Relaxed structures from a DFT study of atomic I adsorbed on Al-terminated θ-CuAl2(001) precovered with 19.2 H per nm²

They can include metastable forms and reference structures, such as a clean host or a free molecule. Learned potentials proposed many of the starting structures, and made any amorphous part.

A slab (Al64Cu24H28I), relaxed in rev-vdW-DF2 with the first 48 atoms held:
117
Lattice="12.0884 0 0 0 12.0884 0 0 0 22.5" pbc="T T F"
Al 3.979 0.957 6
Al 10.023 0.957 6
Al 0.957 2.065 6
Al 7.001 2.065 6
Al 5.088 3.979 6
Al 11.132 3.979 6
Al 2.065 5.088 6
Al 8.11 5.088 6
Al 3.979 7.001 6
Al 10.023 7.001 6
Al 0.957 8.11 6
Al 7.001 8.11 6
Al 5.088 10.023 6
Al 11.132 10.023 6
Al 2.065 11.132 6
Al 8.11 11.132 6
Cu 0 0 7.218
Cu 6.044 0 7.218
Cu 3.022 3.022 7.218
Cu 9.066 3.022 7.218
Cu 0 6.044 7.218
Cu 6.044 6.044 7.218
Cu 3.022 9.066 7.218
Cu 9.066 9.066 7.218
Al 2.065 0.957 8.435
Al 8.11 0.957 8.435
Al 5.088 2.065 8.435
Al 11.132 2.065 8.435
Al 0.957 3.979 8.435
Al 7.001 3.979 8.435
Al 3.979 5.088 8.435
Al 10.023 5.088 8.435
Al 2.065 7.001 8.435
Al 8.11 7.001 8.435
Al 5.088 8.11 8.435
Al 11.132 8.11 8.435
Al 0.957 10.023 8.435
Al 7.001 10.023 8.435
Al 3.979 11.132 8.435
Al 10.023 11.132 8.435
Cu 0 0 9.653
Cu 6.044 0 9.653
Cu 3.022 3.022 9.653
Cu 9.066 3.022 9.653
Cu 0 6.044 9.653
Cu 6.044 6.044 9.653
Cu 3.022 9.066 9.653
Cu 9.066 9.066 9.653
Al 4.215 1.167 10.943
Al 7.025 2.044 10.91
Al 5.068 4 10.907
Al 4.186 7.203 10.945
Al 0.979 8.085 10.899
Al 7.028 8.087 10.888
Al 5.066 10.043 10.892
Al 11.105 10.046 10.899
Al 7.893 10.919 10.947
Al 10.229 1.167 10.963
Al 1.198 1.823 10.974
Al 10.891 4.224 10.965
Al 1.852 4.871 10.958
Al 7.87 4.873 10.955
Al 10.243 7.247 10.961
Al 1.847 10.889 10.956
H 0.008 3.031 11.129
H 2.997 0.024 11.23
H 9.064 0 11.234
H 3.016 6.035 11.237
H 9.096 6.021 11.194
Cu 6.042 0.007 12.202
Cu 3.052 3.016 12.221
Cu 9.052 3.027 12.191
Cu 0.003 6.07 12.198
Cu 6.047 6.056 12.173
Cu 3.02 9.057 12.168
Cu 9.064 9.072 12.181
Cu 12.085 12.06 12.187
Al 7.885 1.228 13.498
Al 4.859 1.827 13.548
Al 10.913 1.791 13.548
H 12.045 3.084 13.473
Al 1.235 4.26 13.55
Al 4.253 4.864 13.493
H 2.973 6.01 13.548
H 9.072 6.054 13.545
Al 1.807 7.277 13.499
Al 7.847 7.267 13.485
Al 4.823 7.883 13.543
H 6.102 9.027 13.532
Al 4.241 10.871 13.47
Al 10.294 10.866 13.499
H 9.062 12.067 13.539
Al 1.835 1.214 13.557
H 6.066 3.034 13.612
Al 7.273 4.26 13.562
Al 10.276 4.834 13.551
Al 10.87 7.855 13.562
H 0 9.066 13.577
Al 1.224 10.284 13.56
Al 7.274 10.298 13.555
H 2.943 12.001 13.576
H 4.579 10.313 14.926
H 10.481 1.454 15.04
H 1.179 1.562 14.964
H 7.564 1.597 15.012
H 4.665 4.573 15.001
H 4.457 7.453 15.03
H 1.462 7.638 15.014
H 7.505 7.612 15.004
H 10.623 10.492 15.014
H 10.654 4.465 15.05
H 1.57 4.55 15.076
H 7.645 4.635 15.063
H 10.493 7.485 15.063
H 1.571 10.625 15.075
H 7.6 10.654 15.07
I 4.414 1.413 16.005

A slab (Al64Cu24H28I), relaxed in rev-vdW-DF2 with the first 48 atoms held:
117
Lattice="12.0884 0 0 0 12.0884 0 0 0 22.5" pbc="T T F"
Al 3.979 0.957 6
Al 10.023 0.957 6
Al 0.957 2.065 6
Al 7.001 2.065 6
Al 5.088 3.979 6
Al 11.132 3.979 6
Al 2.065 5.088 6
Al 8.11 5.088 6
Al 3.979 7.001 6
Al 10.023 7.001 6
Al 0.957 8.11 6
Al 7.001 8.11 6
Al 5.088 10.023 6
Al 11.132 10.023 6
Al 2.065 11.132 6
Al 8.11 11.132 6
Cu 0 0 7.218
Cu 6.044 0 7.218
Cu 3.022 3.022 7.218
Cu 9.066 3.022 7.218
Cu 0 6.044 7.218
Cu 6.044 6.044 7.218
Cu 3.022 9.066 7.218
Cu 9.066 9.066 7.218
Al 2.065 0.957 8.435
Al 8.11 0.957 8.435
Al 5.088 2.065 8.435
Al 11.132 2.065 8.435
Al 0.957 3.979 8.435
Al 7.001 3.979 8.435
Al 3.979 5.088 8.435
Al 10.023 5.088 8.435
Al 2.065 7.001 8.435
Al 8.11 7.001 8.435
Al 5.088 8.11 8.435
Al 11.132 8.11 8.435
Al 0.957 10.023 8.435
Al 7.001 10.023 8.435
Al 3.979 11.132 8.435
Al 10.023 11.132 8.435
Cu 0 0 9.653
Cu 6.044 0 9.653
Cu 3.022 3.022 9.653
Cu 9.066 3.022 9.653
Cu 0 6.044 9.653
Cu 6.044 6.044 9.653
Cu 3.022 9.066 9.653
Cu 9.066 9.066 9.653
Al 4.083 7.125 10.817
Al 11.132 10.041 10.83
Al 10.021 0.983 10.87
Al 4.215 1.169 10.93
Al 1.14 1.873 10.922
Al 7.026 2.027 10.889
Al 5.084 3.971 10.861
Al 1.906 4.874 10.881
Al 7.906 4.901 10.919
Al 1 8.115 10.9
Al 7.019 8.136 10.856
Al 5.1 10.052 10.9
Al 1.878 10.939 10.902
Al 8.089 11.149 10.881
Al 10.825 4.22 11.022
Al 10.286 7.321 11.062
H 12.073 3.071 11.152
H 9.124 6.055 11.173
H 2.98 0.069 11.263
H 2.97 6.046 11.43
Cu 0.063 6.05 12.07
Cu 3.033 9.105 12.145
Cu 9.011 9.136 12.149
Cu 6.049 0.007 12.179
Cu 12.062 0.018 12.152
Cu 8.999 2.974 12.164
Cu 3.03 3.051 12.214
Cu 6.035 6.054 12.152
Al 5.053 8.024 13.185
Al 10.126 11.107 13.197
Al 6.998 4.223 13.444
Al 4.125 4.966 13.374
H 9.318 6.161 13.411
Al 7.933 7.206 13.397
Al 1.117 10.269 13.442
Al 1.766 1.248 13.516
Al 7.786 1.243 13.514
Al 4.741 1.792 13.525
Al 10.889 1.865 13.454
H 0.024 3.097 13.456
H 0.11 8.861 13.538
Al 7.228 10.334 13.486
Al 4.205 10.946 13.451
H 2.934 12.083 13.546
H 6.137 2.812 13.647
Al 1.185 4.351 13.594
H 0.207 5.951 13.623
H 2.802 6.052 13.612
H 9.07 0.095 13.88
Al 9.623 4.582 13.906
H 6.137 9.048 13.904
Al 10.593 8.608 13.988
Al 2.591 7.694 14.093
H 10.569 10.268 14.637
H 8.039 4.577 14.727
H 4.255 7.654 14.664
H 4.46 1.329 15.024
H 1.378 1.588 15.021
H 10.579 1.626 15.002
H 7.644 7.443 14.952
H 4.486 10.492 14.958
H 1.451 10.595 14.971
H 7.663 10.61 15.002
H 7.548 1.618 15.052
H 1.609 4.458 15.122
H 10.642 4.497 15.119
H 10.472 7.638 15.233
H 1.659 7.726 15.371
I 4.948 4.688 15.826

A slab (Al64Cu24H28I), relaxed in rev-vdW-DF2 with the first 48 atoms held:
117
Lattice="12.0884 0 0 0 12.0884 0 0 0 22.5" pbc="T T F"
Al 3.979 0.957 6
Al 10.023 0.957 6
Al 0.957 2.065 6
Al 7.001 2.065 6
Al 5.088 3.979 6
Al 11.132 3.979 6
Al 2.065 5.088 6
Al 8.11 5.088 6
Al 3.979 7.001 6
Al 10.023 7.001 6
Al 0.957 8.11 6
Al 7.001 8.11 6
Al 5.088 10.023 6
Al 11.132 10.023 6
Al 2.065 11.132 6
Al 8.11 11.132 6
Cu 0 0 7.218
Cu 6.044 0 7.218
Cu 3.022 3.022 7.218
Cu 9.066 3.022 7.218
Cu 0 6.044 7.218
Cu 6.044 6.044 7.218
Cu 3.022 9.066 7.218
Cu 9.066 9.066 7.218
Al 2.065 0.957 8.435
Al 8.11 0.957 8.435
Al 5.088 2.065 8.435
Al 11.132 2.065 8.435
Al 0.957 3.979 8.435
Al 7.001 3.979 8.435
Al 3.979 5.088 8.435
Al 10.023 5.088 8.435
Al 2.065 7.001 8.435
Al 8.11 7.001 8.435
Al 5.088 8.11 8.435
Al 11.132 8.11 8.435
Al 0.957 10.023 8.435
Al 7.001 10.023 8.435
Al 3.979 11.132 8.435
Al 10.023 11.132 8.435
Cu 0 0 9.653
Cu 6.044 0 9.653
Cu 3.022 3.022 9.653
Cu 9.066 3.022 9.653
Cu 0 6.044 9.653
Cu 6.044 6.044 9.653
Cu 3.022 9.066 9.653
Cu 9.066 9.066 9.653
Al 6.989 8.115 10.835
Al 7.909 4.923 10.909
Al 4.18 7.238 10.939
Al 10.278 7.274 10.943
Al 0.984 8.094 10.908
Al 5.063 10.048 10.934
Al 11.112 10.047 10.919
Al 4.22 1.162 10.972
Al 10.263 1.175 10.973
Al 1.198 1.82 10.97
Al 7.249 1.817 10.984
Al 4.86 4.198 10.956
Al 10.904 4.22 10.956
Al 1.833 4.872 10.958
Al 1.849 10.891 10.959
Al 7.895 10.887 10.975
H 2.996 0.029 11.217
H 9.032 0.042 11.222
H 6.06 3.019 11.225
H 12.083 3.014 11.176
H 3.043 6.014 11.199
H 9.115 6.054 11.196
Cu 3.025 3.017 12.224
Cu 9.061 3.044 12.248
Cu 0.017 6.072 12.195
Cu 6.029 6.061 12.169
Cu 3.024 9.071 12.196
Cu 9.059 9.065 12.21
Cu 0.001 12.064 12.215
Cu 6.048 12.068 12.24
H 9.24 6.135 13.389
Al 7.867 7.199 13.355
Al 7.248 4.276 13.471
Al 10.336 4.819 13.532
Al 4.213 4.859 13.539
H 2.962 6.023 13.51
Al 1.79 7.282 13.508
Al 4.816 7.873 13.527
Al 4.218 10.872 13.497
Al 10.27 10.864 13.503
H 3.051 0.034 13.603
H 9.088 0.034 13.577
Al 1.795 1.215 13.564
Al 7.856 1.227 13.593
Al 4.81 1.805 13.574
Al 10.878 1.787 13.562
H 12.071 3.047 13.55
Al 1.231 4.257 13.551
Al 10.848 7.821 13.565
H 12.081 9.044 13.62
Al 1.198 10.27 13.561
Al 7.232 10.252 13.57
H 6.051 3.079 13.727
H 6.274 8.8 13.82
H 4.416 7.42 15.003
H 1.482 7.622 15.035
H 4.639 10.412 14.972
H 10.618 10.502 15.018
H 4.487 1.446 15.092
H 10.516 1.469 15.078
H 1.405 1.585 15.063
H 7.51 1.596 15.105
H 4.501 4.478 15.053
H 10.643 4.512 15.062
H 1.559 4.609 15.066
H 10.462 7.49 15.076
H 1.606 10.646 15.055
H 7.657 10.615 15.065
I 7.468 5.766 15.736

A slab (Al64Cu24H28I), relaxed in rev-vdW-DF2 with the first 48 atoms held:
117
Lattice="12.0884 0 0 0 12.0884 0 0 0 22.5" pbc="T T F"
Al 3.979 0.957 6
Al 10.023 0.957 6
Al 0.957 2.065 6
Al 7.001 2.065 6
Al 5.088 3.979 6
Al 11.132 3.979 6
Al 2.065 5.088 6
Al 8.11 5.088 6
Al 3.979 7.001 6
Al 10.023 7.001 6
Al 0.957 8.11 6
Al 7.001 8.11 6
Al 5.088 10.023 6
Al 11.132 10.023 6
Al 2.065 11.132 6
Al 8.11 11.132 6
Cu 0 0 7.218
Cu 6.044 0 7.218
Cu 3.022 3.022 7.218
Cu 9.066 3.022 7.218
Cu 0 6.044 7.218
Cu 6.044 6.044 7.218
Cu 3.022 9.066 7.218
Cu 9.066 9.066 7.218
Al 2.065 0.957 8.435
Al 8.11 0.957 8.435
Al 5.088 2.065 8.435
Al 11.132 2.065 8.435
Al 0.957 3.979 8.435
Al 7.001 3.979 8.435
Al 3.979 5.088 8.435
Al 10.023 5.088 8.435
Al 2.065 7.001 8.435
Al 8.11 7.001 8.435
Al 5.088 8.11 8.435
Al 11.132 8.11 8.435
Al 0.957 10.023 8.435
Al 7.001 10.023 8.435
Al 3.979 11.132 8.435
Al 10.023 11.132 8.435
Cu 0 0 9.653
Cu 6.044 0 9.653
Cu 3.022 3.022 9.653
Cu 9.066 3.022 9.653
Cu 0 6.044 9.653
Cu 6.044 6.044 9.653
Cu 3.022 9.066 9.653
Cu 9.066 9.066 9.653
Al 10.054 0.904 10.831
Al 7 2.01 10.835
Al 5.108 3.962 10.811
Al 4.16 1.097 10.86
Al 1.858 4.909 10.886
Al 4.156 7.217 10.909
Al 10.15 7.169 10.859
Al 0.98 8.099 10.876
Al 7.006 8.142 10.857
Al 11.107 10.029 10.855
Al 5.091 10.054 10.88
Al 1.853 10.902 10.914
Al 8.076 11.112 10.876
Al 7.803 4.805 11.042
Al 1.145 1.818 11.054
H 0.019 3.085 11.114
Al 10.847 4.249 11.086
H 2.956 0.038 11.341
H 9.068 5.936 11.263
H 3.019 6.036 11.399
Cu 9.025 2.846 12.04
Cu 6.031 6.13 12.146
Cu 9.043 9.11 12.133
Cu 12.028 12.015 12.128
Cu 6.087 0.031 12.187
Cu 3.068 3.049 12.166
Cu 0.018 6.123 12.18
Cu 3.024 9.093 12.186
Al 4.035 5.049 13.131
Al 5.094 2.03 13.283
Al 10.957 8.132 13.269
H 11.927 3.124 13.439
Al 7.93 7.265 13.379
Al 4.287 10.9 13.425
Al 10.229 10.94 13.437
Al 1.159 4.268 13.462
H 8.946 5.845 13.507
Al 1.769 7.394 13.525
Al 4.814 7.938 13.505
Al 7.275 10.3 13.484
Al 1.26 10.411 13.532
H 2.854 11.948 13.529
Al 7.878 1.228 13.617
H 8.964 2.704 13.594
H 6.076 9.072 13.604
H 9.041 0.015 13.721
H 6.338 3.123 13.652
Al 2.338 1.436 13.779
H 2.869 6.03 13.768
H 0.185 9.015 13.78
Al 11.615 1.524 13.881
Al 10.538 5.602 13.995
Al 6.47 4.78 14.138
H 4.795 4.677 14.643
H 10.534 7.268 14.682
H 1.041 1.489 14.817
H 7.616 7.557 14.923
H 10.617 10.417 14.908
H 1.499 4.391 15.019
H 4.547 7.433 14.998
H 4.557 10.547 14.959
H 7.607 10.621 15.011
H 7.392 1.457 15.119
H 10.625 1.452 15.125
H 1.475 7.54 15.089
H 1.478 10.736 15.081
H 10.667 4.633 15.241
H 7.396 4.765 15.421
I 4.175 1.697 15.808

A slab (Al64Cu24H28I), relaxed in rev-vdW-DF2 with the first 48 atoms held:
117
Lattice="12.0884 0 0 0 12.0884 0 0 0 22.5" pbc="T T F"
Al 3.979 0.957 6
Al 10.023 0.957 6
Al 0.957 2.065 6
Al 7.001 2.065 6
Al 5.088 3.979 6
Al 11.132 3.979 6
Al 2.065 5.088 6
Al 8.11 5.088 6
Al 3.979 7.001 6
Al 10.023 7.001 6
Al 0.957 8.11 6
Al 7.001 8.11 6
Al 5.088 10.023 6
Al 11.132 10.023 6
Al 2.065 11.132 6
Al 8.11 11.132 6
Cu 0 0 7.218
Cu 6.044 0 7.218
Cu 3.022 3.022 7.218
Cu 9.066 3.022 7.218
Cu 0 6.044 7.218
Cu 6.044 6.044 7.218
Cu 3.022 9.066 7.218
Cu 9.066 9.066 7.218
Al 2.065 0.957 8.435
Al 8.11 0.957 8.435
Al 5.088 2.065 8.435
Al 11.132 2.065 8.435
Al 0.957 3.979 8.435
Al 7.001 3.979 8.435
Al 3.979 5.088 8.435
Al 10.023 5.088 8.435
Al 2.065 7.001 8.435
Al 8.11 7.001 8.435
Al 5.088 8.11 8.435
Al 11.132 8.11 8.435
Al 0.957 10.023 8.435
Al 7.001 10.023 8.435
Al 3.979 11.132 8.435
Al 10.023 11.132 8.435
Cu 0 0 9.653
Cu 6.044 0 9.653
Cu 3.022 3.022 9.653
Cu 9.066 3.022 9.653
Cu 0 6.044 9.653
Cu 6.044 6.044 9.653
Cu 3.022 9.066 9.653
Cu 9.066 9.066 9.653
Al 10.26 1.181 10.949
Al 0.984 2.037 10.894
Al 11.094 4.018 10.903
Al 1.822 4.88 10.948
Al 8.111 5.046 10.902
Al 10.07 7.006 10.899
Al 0.952 8.076 10.9
Al 11.101 10.022 10.904
Al 4.184 1.192 10.97
Al 7.241 1.853 10.961
Al 4.872 4.212 10.966
Al 4.199 7.238 10.966
Al 7.259 7.857 10.961
Al 4.855 10.251 10.957
Al 1.818 10.911 10.958
Al 7.902 10.89 10.966
H 9.028 0.037 11.183
H 6.02 2.995 11.187
H 3.043 6.032 11.183
H 6.049 9.062 11.181
H 3.045 12.061 11.22
Cu 12.077 0.006 12.176
Cu 2.99 3.035 12.19
Cu 9.088 3.051 12.185
Cu 6.076 6.041 12.189
Cu 12.063 6.052 12.171
Cu 9.098 9.039 12.176
Cu 3.002 9.076 12.223
Cu 6.038 12.086 12.236
H 9.09 0.048 13.5
Al 1.774 1.244 13.501
H 6.084 3.005 13.517
Al 7.278 4.264 13.505
Al 10.278 4.845 13.504
Al 4.243 4.88 13.549
H 2.966 6.01 13.492
Al 1.78 7.278 13.501
Al 4.82 7.862 13.545
Al 10.86 7.85 13.509
H 6.107 9.005 13.55
Al 4.2 10.906 13.544
Al 10.252 10.869 13.486
H 3.011 0.037 13.579
Al 7.843 1.236 13.554
Al 10.867 1.814 13.551
Al 4.806 1.853 13.553
H 0.016 3.008 13.577
Al 1.207 4.249 13.552
H 9.044 6.032 13.623
Al 7.857 7.264 13.569
H 0.031 9.023 13.593
Al 1.168 10.302 13.559
Al 7.255 10.29 13.552
H 1.422 1.569 15.022
H 4.596 4.409 15.026
H 10.675 4.467 15.003
H 7.607 4.57 15.034
H 4.498 7.225 14.968
H 10.514 7.478 15.021
H 1.469 7.573 15.036
H 10.679 10.531 14.984
H 7.87 10.595 14.985
H 10.492 1.446 15.053
H 4.424 1.537 15.06
H 7.505 1.577 15.07
H 1.561 4.629 15.055
H 7.487 7.645 15.07
H 1.497 10.713 15.056
I 4.632 10.45 15.998

A slab (Al64Cu24H28), relaxed in rev-vdW-DF2 with the first 48 atoms held:
116
Lattice="12.0884 0 0 0 12.0884 0 0 0 22.5" pbc="T T F"
Al 3.979 0.957 6
Al 10.023 0.957 6
Al 0.957 2.065 6
Al 7.001 2.065 6
Al 5.088 3.979 6
Al 11.132 3.979 6
Al 2.065 5.088 6
Al 8.11 5.088 6
Al 3.979 7.001 6
Al 10.023 7.001 6
Al 0.957 8.11 6
Al 7.001 8.11 6
Al 5.088 10.023 6
Al 11.132 10.023 6
Al 2.065 11.132 6
Al 8.11 11.132 6
Cu 0 0 7.218
Cu 6.044 0 7.218
Cu 3.022 3.022 7.218
Cu 9.066 3.022 7.218
Cu 0 6.044 7.218
Cu 6.044 6.044 7.218
Cu 3.022 9.066 7.218
Cu 9.066 9.066 7.218
Al 2.065 0.957 8.435
Al 8.11 0.957 8.435
Al 5.088 2.065 8.435
Al 11.132 2.065 8.435
Al 0.957 3.979 8.435
Al 7.001 3.979 8.435
Al 3.979 5.088 8.435
Al 10.023 5.088 8.435
Al 2.065 7.001 8.435
Al 8.11 7.001 8.435
Al 5.088 8.11 8.435
Al 11.132 8.11 8.435
Al 0.957 10.023 8.435
Al 7.001 10.023 8.435
Al 3.979 11.132 8.435
Al 10.023 11.132 8.435
Cu 0 0 9.653
Cu 6.044 0 9.653
Cu 3.022 3.022 9.653
Cu 9.066 3.022 9.653
Cu 0 6.044 9.653
Cu 6.044 6.044 9.653
Cu 3.022 9.066 9.653
Cu 9.066 9.066 9.653
Al 8.082 5.086 10.674
Al 6.93 8.193 10.765
Al 4.845 4.21 10.939
Al 4.173 7.248 10.947
Al 0.997 8.091 10.921
Al 5.035 10.083 10.939
Al 11.134 10.051 10.906
Al 4.22 1.164 10.964
Al 10.272 1.157 10.956
Al 1.219 1.811 10.974
Al 7.261 1.801 10.96
Al 10.944 4.206 10.969
Al 1.829 4.879 10.975
Al 10.319 7.301 10.962
Al 1.855 10.89 10.953
Al 7.898 10.898 10.962
H 2.995 0.038 11.223
H 9.034 0.043 11.227
H 0.021 3.006 11.202
H 3.058 6.004 11.234
H 6.112 3.071 11.403
H 9.087 6.14 11.563
Cu 3.037 3.027 12.24
Cu 9.101 3.028 12.197
Cu 0 6.072 12.243
Cu 6.034 6.072 12.154
Cu 3.034 9.079 12.209
Cu 9.104 9.094 12.192
Cu 0.017 12.07 12.211
Cu 6.052 12.072 12.236
Al 7.026 3.997 12.92
Al 8.088 7.029 12.964
H 9.115 0.042 13.543
Al 10.882 1.795 13.549
Al 1.821 7.291 13.513
Al 4.879 7.873 13.522
Al 7.28 10.254 13.546
Al 4.239 10.867 13.523
Al 10.302 10.881 13.505
H 3.055 0.034 13.582
Al 1.795 1.221 13.572
Al 7.856 1.194 13.6
Al 4.772 1.746 13.576
H 0.015 3.025 13.559
Al 1.232 4.257 13.566
Al 10.285 4.801 13.567
Al 4.23 4.852 13.584
H 3.014 6.049 13.55
Al 10.909 7.871 13.617
H 0.02 9.087 13.615
Al 1.237 10.301 13.564
H 6.189 8.955 13.74
H 6.023 2.993 13.822
H 8.986 5.971 13.93
H 4.524 7.426 15.013
H 1.488 7.643 15.033
H 4.608 10.467 15.024
H 10.64 10.52 15.021
H 7.706 10.634 15.037
H 4.471 1.426 15.107
H 10.527 1.447 15.059
H 1.425 1.576 15.078
H 7.55 1.57 15.113
H 10.627 4.424 15.078
H 4.625 4.54 15.092
H 1.589 4.612 15.076
H 10.515 7.546 15.124
H 1.614 10.669 15.067
